At the DFT-PBEsol level, cubic RuAl₁₂ (001) (Im-3) (3.7-Å-thick slab) shows a calculated bandgap of 0.00 eV.
According to DFT-HSE06, neutral V(Ba) (next to 6 Ag and 1 Ga) in orthorhombic Ba₄Ag₃Ga (Pmm2) (32 atoms per supercell, pure elements as reference) (remark: doubtful: it includes the strain energy of another functional's geometry) has an E_form of 1.45 eV.
According to DFT-r2SCAN, hexagonal BaMgCu₂ (P6₃/mmc) has an E_f of -0.03 eV/atom.
At the optB88-vdW level, neutral V(Fe) in tetragonal FeIn₂S₄ (I-42m) (35-atom supercell) shows a total spin magnetic moment of the cell of 18 μ_B and a maximum site-projected spin moment of 3.414 μ_B.
At the DFT-r2SCAN level, tetragonal Cs₂TeI₄ (I4/mmm) shows a calculated direct gap Eg,dir of 1.844 eV.
At the r2SCAN+rVV10 level, Co(Zn) in ilmenite-type ZnGeO₃ (12.5% Co-doped) shows a total spin magnetic moment of the cell of 3 μ_B and a maximum site-projected spin moment of 2.619 μ_B.
According to DFT-PBEsol, a (110) film of MgTiCuIn (about 11 Å thick, with Sn for the outermost In) has a mean NN distance of 2.668 Å, a z_max − z_min of the atomic positions of 8.996 Å and a dNN between a substituted site and the rest of the film of 2.924 Å.
At the DFT (LDA) level, Cr3Si-type Ti₃Pt shows a DOS near EF (about ±0.4 eV) of 1.259 states/eV per atom.